r²SCAN+rVV10 run on yttrium iridium antimonide Y10IrSb5 [Pmc21, no. 26] finished: per-atom electron population of the occupied Y(4d) states = 2.1, DOS-weighted average of E − EF over occupied Y 4d states = -2.05 eV, per-atom electron population of the occupied Ir(5d) states = 7.9, DOS-weighted average of E − EF over occupied Ir 5d states = -2.87 eV, per-atom electron population of the occupied Sb(5s) states = 1.5, DOS-weighted average of E − EF over occupied Sb 5s states = -9.89 eV
r2SCAN meta-GGA run on titanium copper indium carbide Ti4CuInC2 [P-6m2, no. 187] finished: per-atom electron population of the occupied Ti(3d) states = 2.8, DOS-weighted average of E − EF over occupied Ti 3d states = -2.30 eV, per-atom electron population of the occupied Cu(3d) states = 9.7, DOS-weighted average of E − EF over occupied Cu 3d states = -3.09 eV, per-atom electron population of the occupied In(5s) states = 1.2, DOS-weighted average of E − EF over occupied In 5s states = -5.55 eV
r²SCAN+rVV10 run on C2H5Cu2N5O5S [P21/c] finished: per-atom electron population of the occupied N(2p) states = 3.9, normalized first moment of the occupied N 2p projected density of states about the VBM = -5.71 eV, per-atom electron population of the occupied H(1s) states = 0.4, normalized first moment of the occupied H 1s projected density of states about the VBM = -7.86 eV, per-atom electron population of the occupied S(3p) states = 1.2, normalized first moment of the occupied S 3p projected density of states about the VBM = -6.76 eV
r2SCAN meta-GGA run on barium platinum gallium silicide Ba2Pt4Ga3Si [P-4m2, no. 115] finished: per-atom electron population of the occupied Ba(5p) states = 5.9, DOS-weighted average of E − EF over occupied Ba 5p states = -13.16 eV, per-atom electron population of the occupied Pt(5d) states = 9.1, DOS-weighted average of E − EF over occupied Pt 5d states = -3.40 eV, per-atom electron population of the occupied Ga(4s) states = 1.4, DOS-weighted average of E − EF over occupied Ga 4s states = -6.47 eV
r2SCAN meta-GGA run on Nb5GaGe2 [I4/mcm] finished: per-atom electron population of the occupied Nb(4d) states = 4.3, DOS-weighted average of E − EF over occupied Nb 4d states = -2.23 eV, per-atom electron population of the occupied Ga(4s) states = 1.1, DOS-weighted average of E − EF over occupied Ga 4s states = -7.09 eV, per-atom electron population of the occupied Ga(4p) states = 2.4, DOS-weighted average of E − EF over occupied Ga 4p states = -2.58 eV
r²SCAN+U+rVV10 run on Cs2VBr4F2 [C2/m] finished: per-atom electron population of the occupied Cs(5p) states = 6.0, normalized first moment of the occupied Cs 5p projected density of states about the VBM = -6.67 eV, per-atom electron population of the occupied V(3d) states = 3.0, normalized first moment of the occupied V 3d projected density of states about the VBM = -2.91 eV, per-atom electron population of the occupied Br(4p) states = 5.5, normalized first moment of the occupied Br 4p projected density of states about the VBM = -1.23 eV
r2SCAN meta-GGA run on chromium niobium telluride CrNb2Te4 [C2/m, no. 12] finished: per-atom electron population of the occupied Te(5p) states = 4.3, DOS-weighted average of E − EF over occupied Te 5p states = -3.40 eV
r2SCAN meta-GGA run on intermetallic Ca2MgAu6 [P-3m1, no. 164] finished: per-atom electron population of the occupied Au(5d) states = 9.8, DOS-weighted average of E − EF over occupied Au 5d states = -4.60 eV